First-principles data

r2SCAN run on monoclinic K2NHS2O7 (P21/c) finished: DOS effective mass m_d* of the conduction band = 1.5 mₑ, 300 K effective density of conduction-band states N_C = 4.7e+19 cm⁻³, gap to the next-higher conduction band = 0.00 eV, effective mass of a hole (m*_h) = 14 mₑ, DOS effective mass m*_DOS (holes) = 12 mₑ, valence band effective density of states N_v at room temperature = 1.1e+21 cm⁻³
r2SCAN run on rhombohedral CsCu(BF4)2 (R-3) finished: DOS effective mass m_d* of the conduction band = 0.70 mₑ, 300 K effective density of conduction-band states N_C = 1.5e+19 cm⁻³, gap to the next-higher conduction band = 2.34 eV, E(VB) − E(VB−1) = 0.00 eV
r2SCAN run on triclinic KGd(SO4)2 (P-1) finished: DOS effective mass m_d* of the conduction band = 46 mₑ, 300 K effective density of conduction-band states N_C = 7.8e+21 cm⁻³, separation between the lowest conduction band and the next one of the same spin = 0.00 eV, separation between E_c↑ and E_c↓ = 1.61 eV, effective mass of a hole (m*_h) = 8.1 mₑ, DOS effective mass m*_DOS (holes) = 9.3 mₑ
r2SCAN run on orthorhombic CsSr2PuO5 (Immm) finished: DOS effective mass m_d* of the conduction band = 19 mₑ, 300 K effective density of conduction-band states N_C = 2.1e+21 cm⁻³, separation between the lowest conduction band and the next one of the same spin = 0.08 eV, effective mass of a hole (m*_h) = 3.8 mₑ, DOS effective mass m*_DOS (holes) = 4.6 mₑ, valence band effective density of states N_v at room temperature = 2.4e+20 cm⁻³